DFT results

Calculations on the neutral point defect V(O) (site 1 of 6) in WZn2CuO6 (P1, no. 1) (30-atom cell) with DFT-r2SCAN yield a total magnetization of the cell of 1 Bohr magnetons and a largest atomic spin magnetic moment of 0.478 Bohr magnetons.

Calculations on Sn substituting for As in K2CaMgAs2 (P-4m2) (1 in 8) with MS0 yield a total magnetization of the cell of 1 Bohr magnetons and a largest atomic spin magnetic moment of 0.321 Bohr magnetons.

Calculations on the point defect W(Mo) in Mo2TlPrO8 (P4/nnc, no. 126) (1 in 4) with DFT-r2SCAN yield a total magnetization of the cell of 4 Bohr magnetons and a largest atomic spin magnetic moment of 1.828 Bohr magnetons.

With DFT-r2SCAN, we obtain for the point defect Cu(Mg) (site 3 of 3) in Zn2Cd2Mg3O7 (Cm, no. 8) (1 in 9) a total magnetization of the cell of 1 Bohr magnetons and a largest atomic spin magnetic moment of 0.665 Bohr magnetons.

With r2SCAN+D3(BJ), we obtain for the point defect Sb(Se) (site 1 of 5) in HfSSe (P1, no. 1) (1 in 10) (remark: doubtful) a total magnetization of the cell of 0.333 Bohr magnetons and a largest atomic spin magnetic moment of 0.107 Bohr magnetons.

With HISS, we obtain for the point defect Sb(Sn) (next to 4 S and 2 Se) in SnHfS2Se2 (C2/m, no. 12) (1 in 4) (remark: doubtful) a total magnetization of the cell of 0.500 Bohr magnetons and a largest atomic spin magnetic moment of 0.075 Bohr magnetons.

Calculations on the neutral point defect N(C) in MnC2N2S2 (P-1, no. 2) (28-atom cell) with HLE17 yield a total magnetization of the cell of 1 Bohr magnetons and a largest atomic spin magnetic moment of 4.545 Bohr magnetons.

With DFT (LDA), we obtain for Ir substituting for Ca (10-fold site) in Ca3SiO (Imma) (1 in 18) (remark: doubtful) a total magnetization of the cell of 0.002 Bohr magnetons and a largest atomic spin magnetic moment of 0.000 Bohr magnetons.

With DFT-HSE06, we obtain for a neutral Hf vacancy (site 2 of 2) in Hf2TiVO8 (Pmmm) (36-atom cell) a total magnetization of the cell of 1 Bohr magnetons and a largest atomic spin magnetic moment of 0.500 Bohr magnetons.

With r2SCAN+rVV10, we obtain for the point defect As(Zn) (site 1 of 8) in zinc sulfide (P3m1, no. 156) (1 in 24) a total magnetization of the cell of 1 Bohr magnetons and a largest atomic spin magnetic moment of 0.357 Bohr magnetons.

Calculations on the point defect Pb(Bi) in a sheet of ordered BiSbS1.5Te1.5 (1 in 4) with DFT-r2SCAN (remark: doubtful) yield a total magnetization of the cell of 1 Bohr magnetons and a largest atomic spin magnetic moment of 0.137 Bohr magnetons.

Calculations on the point defect Ba(K) (9-fold site) in Ruddlesden-Popper Ni2K3F7 (1 in 6) with MVS (remark: not the ground state) yield a total magnetization of the cell of 7 Bohr magnetons and a largest atomic spin magnetic moment of 1.664 Bohr magnetons.

Calculations on the point defect Ta(La) in rhombohedral lanthanum gallate (1 in 8) with PBEsol+SOC (remark: doubtful: the moment doesn't fit the electron count, so bands are partly filled on this k-mesh) yield a total magnetization of the cell of 1.815 Bohr magnetons, a largest atomic spin magnetic moment of 1.132 Bohr magnetons and a maximum magnitude of the site-projected orbital moment of 0.468 Bohr magnetons.

With DFT-r2SCAN, we obtain for a neutral Ni vacancy in Mg2Rh5NiB2 (P4/mbm) (40-atom cell) (remark: doubtful) a total magnetization of the cell of 3.853 Bohr magnetons.

With Hartree-Fock, we obtain for a neutral Ca interstitial in RbCaVCl6 (P312) (27-atom cell) a total magnetization of the cell of 8 Bohr magnetons and a largest atomic spin magnetic moment of 2.495 Bohr magnetons.

Calculations on a neutral Cr-on-Se antisite in CrAsSe (Pca21) (24-atom cell) with PBEsol+U yield a total magnetization of the cell of 30 Bohr magnetons and a largest atomic spin magnetic moment of 3.992 Bohr magnetons.

With r2SCANh, we obtain for the neutral point defect In(Se) (site 7 of 8) in ordered In0.875Ga0.125Se (P3m1, no. 156) (48-atom cell) (remark: doubtful: the moment doesn't fit the electron count, so bands are partly filled on this k-mesh) a total magnetization of the cell of 0.500 Bohr magnetons and a largest atomic spin magnetic moment of 0.040 Bohr magnetons.

With r2SCAN+D3(BJ), we obtain for the point defect Zn(Ga) (site 1 of 6) in ordered GaTe0.5S0.5 (Cm, no. 8) (1 in 18) (remark: doubtful) a total magnetization of the cell of 0.500 Bohr magnetons and a largest atomic spin magnetic moment of 0.074 Bohr magnetons.

Calculations on the point defect Cl(S) (site 10 of 10) in Ta3S5 (P1, no. 1) (10% Cl) with DFT-PBEsol (remark: doubtful) yield a total magnetization of the cell of 0.000 Bohr magnetons and a largest atomic spin magnetic moment of 0.000 Bohr magnetons.

With rMS-RPBEl, we obtain for the neutral point defect V(Bi) (site 1 of 2) in Bi2MnGeS6 (R3, no. 146) (30-atom cell) (remark: not the ground state; doubtful: the cells may differ in a second way, such as a distortion that only some of them made, so their differences needn't come from the stated change) a total magnetization of the cell of 10 Bohr magnetons and a largest atomic spin magnetic moment of 4.155 Bohr magnetons.

Calculations on the neutral point defect Ru(Al) (next to 2 Co, 4 Rh and 2 Ru) in Al6CoRh3Ru2 (I4/mmm, no. 139) (24-atom cell) with DFT-HSE06 (remark: doubtful) yield a total magnetization of the cell of 4.429 Bohr magnetons.

Calculations on P substituting for O (site 1 of 3) in brownmillerite Sr2In2O5 (Ima2) (1 in 20) with Hartree-Fock yield a total magnetization of the cell of 1 Bohr magnetons and a largest atomic spin magnetic moment of 0.416 Bohr magnetons.

Calculations on Pd substituting for Ca in CaSnO3 (R-3) (1 in 6) with DFT-PBEsol yield a total magnetization of the cell of 2 Bohr magnetons and a largest atomic spin magnetic moment of 1.233 Bohr magnetons.

With HISS, we obtain for the neutral point defect O(i) in NiPt2Mg (P4/mmm, no. 123) (32-atom cell) a total magnetization of the cell of 8.88 Bohr magnetons and a largest atomic spin magnetic moment of 1.456 Bohr magnetons.